DFT results

interstitial oxygen in amorphous indium zinc oxide (In:Zn = 1:3), at a site where it rests at charge 0 as a peroxide ion, with O bonded to Zn at 2.00 Å, Zn at 2.08 Å, Zn at 2.22 Å, and O bonded to Zn at 2.04 Å, In at 2.13 Å, Zn at 2.13 Å, Fermi level at the conduction band minimum, against ½O2 by DD-PBE0 (remark: a learned potential made the glass; not checked against measurements, and a related check on crystals missed; a single hole may be bound too weakly; one site in one model; a lower form of another sort isn't counted) -> formation energy (charge -1) 0.37 eV
electron-impact fragmentation of SiFBrI gas into the cation SiBrI⁺ and the atomic anion F⁻ by ωB97M-V//ωB97X-D3(BJ) (remark: not checked against measurements) -> thermochemical threshold energy at 0 K 10.22 eV
amorphous In-Ga-Zn oxide (In:Ga:Zn = 5:1:3), O atom (bonded to 3 In and 1 Zn; 3.21 Å from the defect) at an O vacancy holding two H (charge 0; as two H on metals; the missing O was bonded to 2 In and 1 Zn; nearest metals In at 2.1 Å, In at 2.1 Å, Zn at 2.2 Å, In at 3.2 Å and Zn at 3.2 Å) by HSE06 on r2SCAN geometries (remark: such values missed their lab check; a learned potential made the glass) -> quadrupole coupling C_Q of ¹⁷O 3.35 MHz
bare a-HfO2, surface Hf atom (bonded to 6 O; 2.1 Å below the surface's top heavy atom) by HSE06 ΔSCF on r2SCAN+rVV10 geometries (remark: its lab check passed, but had no case like this; one small patch, and a learned potential made the glass; its calibration, in a metal, may not carry over; less sure for a transition metal in a compound) -> core-level Hf 4f7/2 binding energy (from the vacuum level, calibrated to one measured line) 22.16 eV
antipolar orthorhombic ZrO2 (Pbca) with 12.5 cat.% Al, 6.25 cat.% Ge and charge-compensating oxygen vacancies (3.12% of O sites), stress-free, one quasi-random Zr26Al4Ge2O62 cell by r2SCAN (remark: not checked against measurements; the polar phase is strongly distorted) -> energy relative to the polar Pca21 phase -5.4 meV per formula unit
bare (0001) surface of α-Al2O3, surface Al atom (bonded to 3 O, and to C of the adsorbate; 0.4 Å above the adsorbate-free surface's top heavy atom) beside intact adsorbed GaMe3, coverage 0.73 per nm² by HSE06 ΔSCF on r2SCAN+rVV10 geometries (remark: its lab check passed, but had no case like this; at best metastable, as a reacted form is lower) -> core-level Al 2p3/2 binding-energy shift (relative to the substrate's own line) 0.02 eV
amorphous form of InGaZnO4, In atom (neighbours O at 2.09, 2.13, 2.17 and 2.20 Å; nearest metal In at 3.14 Å; 2.19 Å from the defect) with the most spin in its sphere at an O vacancy (charge +1; the missing O was bonded to 2 In, 1 Ga and 1 Zn; nearest metals In at 2.1 Å, In at 2.2 Å, Ga at 2.4 Å, Zn at 2.5 Å and In at 3.2 Å) by LAK on r2SCAN geometries (remark: not checked against measurements; a learned potential made the glass; the isotropic part lacks core polarization; this form is never the stable one in HSE06) -> isotropic ¹¹⁵In hyperfine coupling 2470 MHz, principal ¹¹⁵In hyperfine value (smallest in size) 2405 MHz, principal ¹¹⁵In hyperfine value (middle in size) 2410 MHz, principal ¹¹⁵In hyperfine value (largest in size) 2595 MHz
TiO2 in the rutile structure with Sn occupying 1 of the Ti sites in 8 formula units, (110) film clamped to the lattice of RuO2, space group C2/m, the ideal rutile cell's axes a ≤ b by PBEsol on r2SCAN+rVV10 geometries (remark: not checked against measurements) -> mean Born effective charge of O along a -3.01 e, mean Born effective charge of O along b -3.01 e, mean Born effective charge of O along c -3.50 e